r2SCAN on HSE06 geometries gives a substitutional selenium impurity (SeSi) in c-elemental silicon (charge +1, spin 1/2, about Td symmetry, nucleus: Si with 3 Si at 2.34 Å and 1 Se at 2.53 Å, with the most spin, mean of 4 alike) (remark: the isotropic part lacks core polarization) a ²⁹Si isotropic hyperfine coupling constant of -32.5 MHz and a silicon-29 dipolar hyperfine coupling constant (A∥ − A_iso)/2 of -13.0 MHz.